Calculated properties

## wet-etch step in which H3PO4 in water breaks the Si-N bond of the SiCN cluster model Si(NH2)3-N(CH3)2, 3 further explicit waters, etchant at 1 mol/L, associative path
PBE0-D3(BJ)/SMD//B3LYP-D4 results
remark: this method missed its lab check; the change with temperature is unreliable; probably overstates the barrier, as another protonated group would leave first; ωB97M-V's Si-N barriers are far below those from measured etch rates
log10 of the per-bond transition state theory rate in s⁻¹ at 80 °C in 1 M etchant: 6.0
log10 of the per-bond transition state theory rate in s⁻¹ at 160 °C in 1 M etchant: 7.4